| Compound | Symmetry | System | Theory | Result |
|---|---|---|---|---|
| Co$_{9}$PdB$_{4}$P$_{2}$ | Cmme, #67 | intermediate pair configuration | PBEsol+DMFT | largest local d moment surviving at long times in the paramagnet 0.339 Bohr magnetons; max. d-shell μ$_{inst}$ 1.459 Bohr magnetons |
| Co$_{2}$Ni$_{3}$Si$_{10}$ | I4/mmm, #139 | Sb substitutional on Si (site 3 of 3), Sb doping level: 10% | PBEsol+DMFT | largest local d moment surviving at long times in the paramagnet 0.052 Bohr magnetons; max. d-shell μ$_{inst}$ 1.286 Bohr magnetons |
| Ta2VCo3 | P63/mmc | - | PBEsol+DMFT | largest local d moment surviving at long times in the paramagnet 0.161 Bohr magnetons; max. d-shell μ$_{inst}$ 1.835 Bohr magnetons; ratio of the quasiparticle effective mass to the band mass 1.216 |
| D019 Ni$_{3}$In | - | - | PBEsol+DMFT | largest local d moment surviving at long times in the paramagnet 0.182 Bohr magnetons; max. d-shell μ$_{inst}$ 1.003 Bohr magnetons |
| ordered Hf$_{0.8}$Zr$_{0.2}$S$_{2}$ | P$\bar{3}$m1, #164 | vanadium substitutional on Hf (site 1 of 2), 1 out of 12 | PBEsol+DMFT | largest local d moment surviving at long times in the paramagnet 1.112 Bohr magnetons; max. d-shell μ$_{inst}$ 1.861 Bohr magnetons |
| Nb$_{4}$N$_{5}$ | I4/m, #87 | - | PBEsol+DMFT | largest local d moment surviving at long times in the paramagnet 0.071 Bohr magnetons; max. d-shell μ$_{inst}$ 1.552 Bohr magnetons; ratio of the quasiparticle effective mass to the band mass 1.072 |
| BaMnS$_{2}$O$_{8}$ | R$\bar{3}$, #148 | neutral native Mn interstitial, 36-atom supercell | PBEsol+DMFT | largest local d moment surviving at long times in the paramagnet 4.884 Bohr magnetons; max. d-shell μ$_{inst}$ 4.896 Bohr magnetons |
| Ni8Au | I4/mmm | neutral Ni vacancy (next to 2 Au and 10 Ni), 27-atom cell | PBEsol+DMFT | largest local d moment surviving at long times in the paramagnet 0.543 Bohr magnetons; max. d-shell μ$_{inst}$ 1.046 Bohr magnetons |
| Ni$_{2}$B | I4/mcm, #140 | S substitutional on B, 1 out of 8 | PBEsol+DMFT | largest local d moment surviving at long times in the paramagnet 0.070 Bohr magnetons; max. d-shell μ$_{inst}$ 1.033 Bohr magnetons |
| cubic BaMoO$_{3}$ | - | Na substitutional on Ba, Na doping level: 12.5% | PBEsol+DMFT | largest local d moment surviving at long times in the paramagnet 0.414 Bohr magnetons; max. d-shell μ$_{inst}$ 1.752 Bohr magnetons |
| Zr$_{2}$TiC$_{2}$ | C2/m, #12 | (010) surface, t$_{film}$ = 4.7 Å | PBEsol+DMFT | largest local d moment surviving at long times in the paramagnet 0.113 Bohr magnetons; max. d-shell μ$_{inst}$ 1.544 Bohr magnetons; ratio of the quasiparticle effective mass to the band mass 1.054 |
| CuC$_{4}$N$_{6}$ | P4$_{2}$/mnm, #136 | - | PBEsol+DMFT | largest local d moment surviving at long times in the paramagnet 0.744 Bohr magnetons; max. d-shell μ$_{inst}$ 0.895 Bohr magnetons |
| NbMoO4 | I-4m2 | neutral O vacancy (next to 1 Mo and 2 Nb), 30-atom cell | PBEsol+DMFT | largest local d moment surviving at long times in the paramagnet 0.190 Bohr magnetons; max. d-shell μ$_{inst}$ 1.730 Bohr magnetons |
| Mg$_{2}$MnNi$_{3}$ | P6$_{3}$/mmc, #194 | neutral vacancy on the Mn sublattice, 36-atom supercell | PBEsol+DMFT | largest local d moment surviving at long times in the paramagnet 3.251 Bohr magnetons; max. d-shell μ$_{inst}$ 3.443 Bohr magnetons |
| RhNi3Pt | Cm | - | PBEsol+DMFT | largest local d moment surviving at long times in the paramagnet 0.291 Bohr magnetons; max. d-shell μ$_{inst}$ 1.259 Bohr magnetons; ratio of the quasiparticle effective mass to the band mass 1.726 |
| TiVO$_{4}$ | Pmc2$_{1}$, #26 | Fe substitutional on vanadium, 1 out of 4 | PBEsol+DMFT | largest local d moment surviving at long times in the paramagnet 4.618 Bohr magnetons; max. d-shell μ$_{inst}$ 4.660 Bohr magnetons |
| CoGeO3 | C2/c | (001) surface, 7.4 Å film | PBEsol+DMFT | largest local d moment surviving at long times in the paramagnet 2.912 Bohr magnetons; max. d-shell μ$_{inst}$ 2.929 Bohr magnetons |
| KMnF$_{4}$ | P2$_{1}$/c, #14 | - | PBEsol+DMFT | largest local d moment surviving at long times in the paramagnet 3.926 Bohr magnetons; max. d-shell μ$_{inst}$ 3.977 Bohr magnetons |
| Ca4HfNb3N8 | R-3m | O substituting for N (next to 3 Ca and 3 Nb), 6.25% O | PBEsol+DMFT | largest local d moment surviving at long times in the paramagnet 0.185 Bohr magnetons; max. d-shell μ$_{inst}$ 1.568 Bohr magnetons |
| FeCo$_{2}$Ni$_{2}$ | R3m, #160 | - | PBEsol+DMFT | largest local d moment surviving at long times in the paramagnet 1.798 Bohr magnetons; max. d-shell μ$_{inst}$ 2.389 Bohr magnetons; ratio of the quasiparticle effective mass to the band mass 2.720 |
| La2RuSi | R3m | (11-20) surface, 4.2 Å film | PBEsol+DMFT | largest local d moment surviving at long times in the paramagnet 0.113 Bohr magnetons; max. d-shell μ$_{inst}$ 1.485 Bohr magnetons; ratio of the quasiparticle effective mass to the band mass 1.041 |
| Ti2AlO5 | Cmcm | (001) surface, 14.5 Å film | PBEsol+DMFT | largest local d moment surviving at long times in the paramagnet 0.868 Bohr magnetons; max. d-shell μ$_{inst}$ 1.403 Bohr magnetons |
| Co$_{2}$Pt | - | (001) thin film, ca. 11 Å thick, outermost cobalt exchanged for nickel | PBEsol+DMFT | largest local d moment surviving at long times in the paramagnet 1.232 Bohr magnetons; max. d-shell μ$_{inst}$ 1.764 Bohr magnetons; ratio of the quasiparticle effective mass to the band mass 2.738 |
| TiCo$_{2}$Al | P4/mmm, #123 | Nb substitutional on Ti, 1 out of 8 | PBEsol+DMFT | largest local d moment surviving at long times in the paramagnet 0.316 Bohr magnetons; max. d-shell μ$_{inst}$ 1.719 Bohr magnetons |
| Fe$_{3}$PtNi$_{2}$ | Pmma, #51 | (100) surface, t$_{film}$ = 5.5 Å | PBEsol+DMFT | largest local d moment surviving at long times in the paramagnet 2.814 Bohr magnetons; max. d-shell μ$_{inst}$ 2.946 Bohr magnetons |
| Nb$_{2}$CoSi$_{2}$ | C2/m, #12 | - | PBEsol+DMFT | largest local d moment surviving at long times in the paramagnet 0.149 Bohr magnetons; max. d-shell μ$_{inst}$ 1.732 Bohr magnetons; ratio of the quasiparticle effective mass to the band mass 1.215 |
| MnCoSb | Fm-3m | - | PBEsol+DMFT | largest local d moment surviving at long times in the paramagnet 3.758 Bohr magnetons; max. d-shell μ$_{inst}$ 3.864 Bohr magnetons |
| YCo2P2 | P-3m1 | - | PBEsol+DMFT | largest local d moment surviving at long times in the paramagnet 0.146 Bohr magnetons; max. d-shell μ$_{inst}$ 1.407 Bohr magnetons |
| monoclinic MnC6N6H8O2 | C2/m | V_O^{0} center, 46-atom cell | PBEsol+DMFT | largest local d moment surviving at long times in the paramagnet 4.789 Bohr magnetons; max. d-shell μ$_{inst}$ 4.811 Bohr magnetons |
| TiWCo4 | P-6m2 | - | PBEsol+DMFT | largest local d moment surviving at long times in the paramagnet 0.384 Bohr magnetons; max. d-shell μ$_{inst}$ 1.613 Bohr magnetons |
| Ti$_{2}$W$_{2}$CN | I$\bar{4}$m2, #119 | (100) surface, t$_{film}$ = 4.2 Å | PBEsol+DMFT | largest local d moment surviving at long times in the paramagnet 0.140 Bohr magnetons; max. d-shell μ$_{inst}$ 1.543 Bohr magnetons; ratio of the quasiparticle effective mass to the band mass 1.112 |
| Fe2GaAl | Fm-3m | neutral Al-on-Ga antisite, 32-atom cell | PBEsol+DMFT | largest local d moment surviving at long times in the paramagnet 0.712 Bohr magnetons; max. d-shell μ$_{inst}$ 1.795 Bohr magnetons |